First-principles data

[LDA on r2SCAN+rVV10 geometries] antipolar o-HfO2 (211) film (Pbca, freestanding, 5 cation layers thick), Miller indices refer to a 10.0 × 5.2 × 5.0 Å cell, 4 O per 89 Å² cell on each surface replaced by 2 F each (remark: not checked against measurements): specific surface energy (mean of both faces, relative to the crystal and free HF and H2O at 0 K) = -0.09 J m-2, energy with respect to the bulk monoclinic (P21/c) phase and isolated HF and H2O molecules at 0 K = 3.8 meV per cation, bulk energy of the parent phase with respect to monoclinic P21/c bulk = 28.9 meV per cation, reaction energy ΔEr of the pristine film with HF, releasing H2O, per O replaced by 2 F (negative if favourable) = -2.287 eV, magnitude of the vacuum-level offset between the two faces = 0.00 eV
[LDA on r2SCAN+rVV10 geometries] a free-standing (110) film of 4 cation layers cut from α-PbO2-type (Pbcn) TiO2, indexed on a 4.5 × 5.5 × 4.9 Å cell, with 3 H2O taken up on each face per 35 Å² cell (remark: the same calculation in r2SCAN+rVV10 missed its lab check): specific surface energy (mean of both faces, relative to the crystal and free H2O at 0 K) = -0.74 J m-2, mean H2O uptake energy per molecule, relative to the adsorbate-free film (negative if downhill) = -1.398 eV
[r2SCAN on r2SCAN+rVV10 geometries] antipolar o-ZrO2 (100) film (Pbca, freestanding, 2 cation layers thick), indices defined for lattice constants 10.1, 5.3, 5.1 Å, nothing adsorbed (remark: not checked against measurements; it may have no barrier to the lower form; only metastable): specific surface energy (mean of both faces) = 1.73 J m-2, energy measured from that of the bulk P21/c monoclinic structure = 1481.2 meV per cation, magnitude of the vacuum-level offset between the two faces = 0.00 eV
[r2SCAN+rVV10] a free-standing (110) film of 8 cation layers cut from rutile (P42/mnm) GeO2, bare (remark: not checked against measurements): specific surface energy (mean of both faces) = 1.46 J m-2, total energy referenced to the bulk rutile structure (space group P42/mnm) = 203.5 meV per cation, magnitude of the vacuum-level offset between the two faces = 0.00 eV
[PBEsol on r2SCAN+rVV10 geometries] freestanding (001)-oriented tetragonal Hf0.5Zr0.5O2 (P42/nmc) thin film with a thickness of 6 cation layers, indexing cell: 3.6 × 3.6 × 5.2 Å, cation order: alternating Hf/Zr planes, biaxial strain: +1.5%, adsorbates: none (remark: not checked against measurements; it may have no barrier to the lower form; only metastable): specific surface energy (mean of both faces, relative to the equally strained crystal) = 1.32 J m-2, energy relative to the unstrained bulk monoclinic (P21/c) phase = 499.9 meV per cation, magnitude of the vacuum-level offset between the two faces = 0.00 eV
[LDA on rescaled PBEsol geometries] Ir in Fm-3m, (430) surface, unreconstructed, vicinal to (110) (remark: not checked against measurements): specific surface energy = 3.60 J m-2
[LDA on rescaled PBEsol geometries] W(701) surface in Im-3m, No. 229, off-cut from (100), not reconstructed (remark: not checked against measurements): specific surface energy = 4.36 J m-2; vs expt.: W (Im-3m): mean surface energy = 2.765 J/m²
[PBEsol on r2SCAN+rVV10 geometries] isolated SnO2(001) slab of 6 cation planes built from the α-PbO2-like Pbcn phase, orientation referred to a 4.7 Å × 5.7 Å × 5.2 Å cell, 2×1 periodic cell, after adsorption of 3 HF per 54 Å² on each face (remark: not checked against measurements): specific surface energy (mean of both faces, relative to the crystal and free HF at 0 K) = -0.16 J m-2, energy relative to bulk rutile (P42/mnm) and isolated HF at 0 K = -1.6 meV per cation, bulk transformation energy from rutile (P42/mnm) to the polymorph from which the slab was cut = 42.4 meV per cation, mean HF uptake energy per molecule, relative to the adsorbate-free film (negative if downhill) = -1.877 eV
[LDA on r2SCAN+rVV10 geometries] a free-standing (01-12) film of 8 cation layers cut from α (corundum, R-3c) Al2O3, indexed on a 4.8 × 4.8 × 13.0 Å cell, with 1 × (3 O replaced by 2 N) on each face per 24 Å² cell (remark: not checked against measurements): specific surface energy (mean of both faces, relative to the crystal and free NH3 and H2O at 0 K) = 6.34 J m-2, ΔEf with respect to the bulk α (corundum, R-3c) phase and free NH3 and H2O at 0 K = 1201.9 meV per cation, net energy cost per swap of 3 O in the bare film for 2 N, supplied by NH3 with loss of H2O (negative if downhill) = 6.530 eV, magnitude of the vacuum-level offset between the two faces = 0.00 eV
[r2SCAN+rVV10] a free-standing (110) film of 10 cation layers cut from rock salt (Fm-3m) ZnO, 2×2 cell, with 3 H2O taken up on each face per 51 Å² cell (remark: this method missed its lab check): specific surface energy (mean of both faces, relative to the crystal and free H2O at 0 K) = 0.13 J m-2, mean H2O uptake energy per molecule, relative to the adsorbate-free film (negative if downhill) = -2.017 eV
[RPBE on rescaled PBEsol geometries] Ti(11-29) surface in P63/mmc, No. 194, off-cut from (0001), not reconstructed (remark: not checked against measurements): specific surface energy = 1.93 J m-2; vs expt.: Ti (phase not stated): mean surface energy = 1.69 J/m² (solid-vapor, at the melting point)
[LDA on rescaled PBEsol geometries] Ni in Fm-3m, (331) surface, unreconstructed, vicinal to (111) (remark: not checked against measurements): specific surface energy = 2.89 J m-2; vs expt.: Ni (Fm-3m): mean surface energy = 1.94 J/m² (at melting point, in vacuum, zero creep)
[RPBE on rescaled PBEsol geometries] Pt in Fm-3m, No. 225, (7 -1 1)-oriented surface, off-cut from (100), not reconstructed (remark: not checked against measurements): specific surface energy = 1.57 J m-2
[RPBE on rescaled PBEsol geometries] Rh in Fm-3m, No. 225, (3 3 -1)-oriented surface, off-cut from (110), not reconstructed (remark: not checked against measurements): specific surface energy = 2.08 J m-2
[LDA on rescaled PBEsol geometries] Co(100) surface in Fm-3m, No. 225, non-reconstructed (remark: not checked against measurements): specific surface energy = 3.23 J m-2; vs expt.: Co (Fm-3m): mean surface energy = 1.95 J/m² (solid at melting point)